DFT results

According to DFT-HSE06, Ag<sub>6</sub>Ge<sub>2</sub>O<sub>7</sub> (P2<sub>1</sub>, monoclinic) (-2% [001] uniaxial strain) has a longest Ge bond length in the first coordination shell of 1.795 angstrom and an average lateral strain of 0.789 %.
According to DFT-PBEsol, CoFeMn<sub>2</sub>P<sub>4</sub> (I-4, tetragonal) has a ΔE<sub>f</sub> of -0.1 eV/atom.
According to DFT-r2SCAN, Fe<sub>7</sub>Pd<sub>3</sub> (P3m1, trigonal) (cell parameters taken from Fe<sub>7</sub>Co<sub>3</sub>) has a mean nearest-neighbor separation of 2.497 angstrom and an average distance from the Pd site to its 12 nearest neighbors of 2.585 angstrom.
According to DFT-HSE06, Bi<sub>2</sub>Ca<sub>2</sub>CsRb (P4mm, tetragonal) has a volume of 45 Å3/atom.
At the DFT-r2SCAN level, chromium monocarbide (Fm-3m, cubic) shows a net magnetization of 0.9 μ_B/atom.
At the DFT (LDA) level, 2H-tin disulfide (P-3m1, trigonal) ([1-100]–[11-20] shear strain: +3.6%) shows a calculated lowest direct bandgap of 1.743 eV. Measurements on unstrained SnS2 (CdI2 type (C6), P-3m1) find a smallest direct gap of 2.88 eV (direct transition, optical absorption).
According to MACE-MPA-0 (machine-learned potential), Li<sub>2</sub>NaP<sub>2</sub>Y (P-3m1, trigonal) has a Hill-averaged shear modulus G<sub>H</sub> of 42.33 GPa, a Hill Young's modulus E<sub>H</sub> of 99.90 GPa, a C<sub>11</sub> of 129.6 GPa, a C<sub>12</sub> of 32.32 GPa, a C<sub>13</sub> of 25.95 GPa and a C<sub>33</sub> of 66.18 GPa.
At the DFT-r2SCAN level, Co<sub>6</sub>Hf<sub>4</sub>InMg<sub>3</sub> (Pm, monoclinic) shows a volume of 16 Å3/atom.